First-principles data

the gas-phase dissociative ionization e⁻ + IrCp(CNMe) → IrCp⁺ + CNMe + 2 e⁻, CNMe: methyl isocyanide
functional: PBE0-D3(BJ)//ωB97X-D3(BJ)
remark: not checked against measurements; a ground state's spin is unsure
thermochemical threshold energy at 0 K: 9.54 eV

gas-phase reaction MoCl4 → MoCl3 + Cl
functional: CCSD(T)//PBE0-D3(BJ)
reaction enthalpy at 298 K: 319.0 kJ/mol

a-InGaZnO4 (low density, 5.53 g/cc), O atom (of a hydroxyl; neighbours Zn at 2.02 Å (which has 4 O), Zn at 2.06 Å (4 O), Zn at 2.10 Å (4 O); H at 0.972 Å; 0.97 Å from the defect) at interstitial H (charge -1; as a hydroxyl; nearest metals Zn at 2.4 Å, Zn at 2.5 Å, Zn at 2.6 Å, In at 3.3 Å and Ga at 3.4 Å)
functional: DFT-r2SCAN
remark: not checked against measurements; a learned potential made the glass; it may ionize in a larger cell; metals trap two of the electrons, and in HSE06 such forms are almost never as stable as charge +1; includes a lasting rearrangement of the glass; without the cell's charged background, about 0.2 eV higher per unit of positive charge; with the core hole its sign may differ
initial-state O 1s binding-energy shift (relative to its element's mean in the defect-free film): 1.57 eV
initial-state O 1s binding-energy shift (relative to the same atom without the defect): 0.80 eV

isolated neutral Ta–Pt atom pair, putative electronic ground state
functional: scalar-relativistic r2SCAN
energy of the next electron configuration found above the lowest (0.45 Å apart): 0.80 eV
energy of the next electron configuration found above the lowest (0.5 Å apart): 0.95 eV
energy of the next electron configuration found above the lowest (0.6 Å apart): 0.38 eV
energy of the next electron configuration found above the lowest (0.7 Å apart): 0.08 eV
energy of the next electron configuration found above the lowest (0.8 Å apart): 0.31 eV
energy of the next electron configuration found above the lowest (0.9 Å apart): 0.39 eV

C (Fd-3m), Li_C center, global-minimum configuration found for each charge state
functional: DFT-HSE06
remark: the spin is unsure
relaxation volume (charge +1, Fermi level at the valence band top): 5.5 Å³
relaxation volume (charge +1, Fermi level at the conduction band bottom): 6.3 Å³
slope of the formation energy with tensile biaxial strain in the (001) plane (charge +1, Fermi level at the valence band top): -284 meV/%
slope of the formation energy with tensile strain under uniaxial stress along [110] (charge +1, Fermi level at the valence band top, minimum over orientations): -204 meV/%
slope of the formation energy with tensile strain under uniaxial stress along [110] (charge +1, Fermi level at the valence band top, maximum over orientations): -77 meV/%

aqueous-phase Si–N bond cleavage by H2O, aided by ethylenediamine, in the SiN_x model cluster Si(NH2)3-NH2, 3 extra explicit H2O, [etchant] = 1 M, associative pathway
functional: LC-ωPBE-D3(BJ)/SMD//B3LYP-D4
remark: this method missed its lab check
Gibbs energy of the product complex relative to the separated reactants (25 °C): -31.6 kJ/mol

amorphous InGaZnO_x (In/Ga/Zn molar ratio 3/1/2), In atom (bonded to 6 O at 2.11 to 2.33 Å), pristine, quenched model 3
functional: DFT-r2SCAN
remark: such values missed their lab check, which had only other elements; a learned potential made the glass
quadrupole coupling C_Q of ¹¹⁵In: -168 MHz
field-gradient asymmetry η: 0.70

the gas-phase dissociative ionization e⁻ + SiCl3(OH) → SiCl3⁺ + OH + 2 e⁻
functional: r2SCAN-D4//ωB97X-D3(BJ)
remark: not checked against measurements
thermochemical threshold energy at 0 K: 13.25 eV

amorphous In-Ga-Zn oxide (In:Ga:Zn = 5:1:6), O atom (neighbours Zn at 1.94 Å (which has 4 O), In at 2.05 Å (3 O), In at 2.11 Å (5 O); 3.86 Å from the defect) at an O vacancy (charge +1; the missing O was bonded to 1 In and 3 Zn; nearest metals In at 2.0 Å, Zn at 2.4 Å, Zn at 2.5 Å, Zn at 2.7 Å and Zn at 3.7 Å)
functional: HSE06 on r2SCAN geometries
remark: not checked against measurements; a learned potential made the glass; this form is never the stable one in HSE06
isotropic ¹⁷O hyperfine coupling: -30.0 MHz
principal ¹⁷O hyperfine value (smallest in size): -19.6 MHz
principal ¹⁷O hyperfine value (middle in size): -20.2 MHz
principal ¹⁷O hyperfine value (largest in size): -50.2 MHz

supported Pd_3 cluster on a single layer of WSe2, without surface reaction
functional: rev-vdW-DF2
remark: the same calculation in r2SCAN+rVV10 missed its lab check
energy of the heaped or upright form less the flat-lying form: 0.82 eV

the reaction CH3NH2* → CH3* + NH2* on Al/Ir-terminated IrAl(110)
functional: harmonic transition-state theory on RPBE//rev-vdW-DF2
log10 of the forward rate constant in s⁻¹ (200 °C): -7.1
log10 of the forward rate constant in s⁻¹ (300 °C): -3.4
log10 of the forward rate constant in s⁻¹ (400 °C): -0.7
log10 of the backward rate constant in s⁻¹ (300 °C, per site at unit coverages): -3.7
log10 of the reaction probability per collision from the gas (300 °C): -16.6

glassy Ga2O3, O atom (bonded to 3 Ga; 2.76 Å from the defect) at an O vacancy holding two H (charge +2; as one H on metal and a hydroxyl; the missing O was bonded to 4 Ga; nearest metals Ga at 1.8 Å, Ga at 2.1 Å, Ga at 2.2 Å, Ga at 2.4 Å and Ga at 3.3 Å)
functional: HSE06 on r2SCAN geometries
remark: such values missed their lab check; a learned potential made the glass
quadrupole coupling C_Q of ¹⁷O: 6.94 MHz

amorphous InGaZnO_x (In/Ga/Zn molar ratio 3/2/1), O atom (neighbours Ga at 1.88 Å (which has 4 O), Ga at 1.91 Å (4 O), In at 2.13 Å (4 O); 3.24 Å from the defect) at an O vacancy (charge +1; the missing O was bonded to 3 In and 1 Ga; nearest metals In at 1.6 Å, Ga at 2.0 Å, In at 2.5 Å, In at 2.7 Å and Zn at 3.3 Å)
functional: LAK on r2SCAN geometries
remark: a learned potential made the glass; it may ionize in a larger cell; this form is never the stable one in HSE06
net s spin on the atom (in its PAW sphere): 0.006 electrons
net p spin on the atom (in its PAW sphere): 0.019 electrons

dissociation of adsorbed N$_2$H$_4$ into 2 adsorbed NH$_2$ on Rh(111) at an acac precoverage of 1.3 nm⁻², 1.57 nm² cell, acac: acetylacetonate
functional: r2SCAN+rVV10//rev-vdW-DF2
remark: not checked against measurements; the slab's lower magnetic state isn't used
reaction energy (each species adsorbed separately): -1.23 eV

NH3 adsorbate on ruthenium (0001) with ethylbenzene preadsorbed at an areal density of 1.3 nm⁻², 1.59 nm² cell, PhEt: ethylbenzene
functional: rev-vdW-DF2
shortest bond from adsorbate N to surface Ru: 2.20 Å
N-H bond length within the adsorbate: 1.02 Å

gas-phase dissociative electron attachment e⁻ + GeH2Ph → GeHPh⁻ + H
functional: ωB97M-V//ωB97X-D3(BJ)
remark: not checked against measurements
thermochemical threshold energy at 0 K: 1.16 eV

clean (110) surface of NiAl, O atom (bonded to H and C) of intact adsorbed EtCOOH, adsorbed at a surface density of 1.08 × 10¹⁴ per cm²
functional: PBEsol ΔSCF on r2SCAN+rVV10 geometries
remark: its lab check passed, but had no case like this
core-level O 1s binding energy (from the Fermi level, calibrated to one measured line): 533.61 eV

amorphous SiO2 surface with an OH density of 4.1 nm⁻², (1-ethyl-1,4-cyclohexadiene)(ethylbenzene)ruthenium adsorbed on a full inhibitor layer of bis(dimethylamino)dimethylsilane (bound by SiMe2(NMe2)2 + H* → SiC4H12N* + C2H7N; 2.1 per nm²), less one molecule per cell,, supercell area 1.45 nm², p_gas = 10 Pa
functional: transition-state theory on HSE06-D3(BJ)//r2SCAN+rVV10
remark: not checked against measurements; one patch of a glass that a learned potential made; the reference layer relaxed to a lower form; the slab has a lower form; with estimated vibrations
log10 of the equilibrium fractional coverage by the intact molecule, ignoring reactions (250 °C): -5.1

addition CrO2Cl2(g) + H2O(g) → CrO(OH)2Cl2(g)
functional: PBE0-D3(BJ)//ωB97X-D3(BJ)
remark: not checked against measurements
reaction enthalpy at 298 K: 80.7 kJ/mol

the gas-phase dissociative ionization e⁻ + InMe(NH2)2 → InMe(NH2)⁺ + NH2 + 2 e⁻
functional: r2SCAN-D4//ωB97X-D3(BJ)
remark: not checked against measurements
thermochemical threshold energy at 0 K: 9.20 eV

monoclinic HfO2 (P21/c), S on O's site, charge 0, at a 3-fold site of O, C1 symmetry, atom: the defect's S, with 3 Hf and 5 O as neighbours
functional: DFT-r2SCAN
on-site force constant (stiffest axis, with all other atoms held): 32.1 eV/Å²
on-site force constant (middle axis, with all other atoms held): 12.8 eV/Å²
on-site force constant (softest axis, with all other atoms held): 6.46 eV/Å²

three-coordinated Si defect (2 × N, 1 × O neighbors) near the interface of Si(001) with Si2N2O, 3.4 Å into the amorphous Si2N2O from interface 2, total charge 0, reaction: Si• + H2 → Si-H + H
functional: DFT-HSE06
remark: one path at one site in one model; the released atom ends up bonded, not free; an end point may not be fully relaxed; not checked against measurements
forward barrier: 0.79 eV

amorphous Ga-Zn mixed oxide with a molar Ga-to-Zn ratio of 2:1, O atom (bonded to 2 Ga and 1 Zn; 3.43 Å from the defect) at an O vacancy holding one H (charge -1; as H on metal; the missing O was bonded to 3 Ga; nearest metals Ga at 1.9 Å, Ga at 1.9 Å, Ga at 2.3 Å, Zn at 3.2 Å and Ga at 3.3 Å)
functional: HSE06 on r2SCAN geometries
remark: such values missed their lab check; a learned potential made the glass; metals trap two of the electrons, and in HSE06 such forms are almost never as stable as charge +1
quadrupole coupling C_Q of ¹⁷O: 6.23 MHz

gaseous SiCl3(dmp), dmp: 3-dimethylaminopropyl
functional: PBE0-D3(BJ)
dipole moment: 3.60 D
HOMO energy: -6.71 eV
theoretical HOMO-LUMO gap: 6.34 eV
zero-point energy: 458.3 kJ/mol
standard entropy at 298 K: 475 J/(mol K)
harmonic wavenumber of the strongest infrared band: 2963 cm-1

gaseous FeH(CO)4⁻, singlet, anion of: tetracarbonylhydridoiron
functional: ωB97X-D3(BJ)
Hirshfeld charge on the Fe atom: -0.19 e
Hirshfeld charge on the H atom: -0.06 e
least positive Hirshfeld charge on one carbonyl ligand: -0.20 e
most positive Hirshfeld charge on one carbonyl ligand: -0.15 e

isolated neutral Rh–Cs atom pair, lowest electronic state found, head-on collision, vs. center-of-mass energy
functional: scalar-relativistic LDA
remark: not checked against measurements
distance of closest approach (at 1000 eV): 0.719 Å
distance of closest approach (at 3000 eV): 0.520 Å

OH-terminated a-MoO3 (4.1 OH/nm²) as a model for molybdenum native oxide, HfCl4 adsorbed on a full inhibitor layer of butylphosphonic acid (bound by BuPO3H2 + OH* → PC4H10O3* + H2O; 3.4 per nm²), less one molecule per cell,, A = 1.46 nm² per cell
functional: transition-state theory on rev-vdW-DF2//r2SCAN+rVV10
remark: not checked against measurements; one patch of a glass that a learned potential made; the reference layer relaxed to a lower form; with estimated vibrations
Arrhenius activation energy of molecular desorption (250 °C): 1.02 eV
log10 of the rate constant of molecular desorption in s⁻¹ (150 °C): 5.6
log10 of the rate constant of molecular desorption in s⁻¹ (250 °C): 7.9
log10 of the rate constant of molecular desorption in s⁻¹ (350 °C): 9.5

perovskite SrTiO3 with 1 Ba for Sr in 4 formula units, (111) film at 0% biaxial strain, space group Pm, pseudocubic axes a ≤ b ≤ c, single domain at 0 K and fixed strain
functional: DFT (LDA)
remark: the same calculation in r2SCAN+rVV10 missed its lab check; a very soft mode makes the permittivity uncertain normal to the film; for one orientation of the dopants; the cell is polar, so this may be a frozen ferroelectric's response; its symmetry isn't settled; omits the quantum motion that keeps real SrTiO3 non-polar
mean static permittivity: 443
static permittivity normal to the film: 493
static permittivity along a: 600
static permittivity along b: 362
static permittivity along c: 362

NH2 on 4H-SiC(0001) terminated by one H atom per surface Si atom, coverage 1.02 per nm², reacted: NH3 (with H from the surface, on Si)
functional: rev-vdW-DF2//r2SCAN+rVV10
remark: not checked against measurements; electrons probably enter the slab's conduction band, so it's sensitive to the cell and method; other products may be lower
reactive adsorption energy from the gas (negative if exothermic): -1.50 eV

NiSi (Pnma), boron trapped by the nickel vacancy
functional: r2SCAN+rVV10 on rescaled r2SCAN geometries
remark: not checked against measurements
log10 of the vacancies per host atom needed to trap half of the B (100 °C): -16.1
log10 of the vacancies per host atom needed to trap half of the B (400 °C): -9.0
log10 of the vacancies per host atom needed to trap half of the B (800 °C): -5.7

the gas-phase dissociative electron attachment e⁻ + As(NH2)3 → As(NH2)2 + NH2⁻
functional: CCSD(T)//ωB97X-D3(BJ)
remark: not checked against measurements
thermochemical threshold energy at 0 K: 2.31 eV

dissociation AlH(Me-amd)* → AlH* + Me-amd* on the Ir(111) surface, Me-amd: N,N'-dimethylacetamidinate
functional: harmonic transition-state theory on optB88-vdW//rev-vdW-DF2
remark: the same calculation in rev-vdW-DF2 missed its lab check on barriers
log10 of the backward rate constant in s⁻¹ (300 °C, per site at unit coverages): 10.8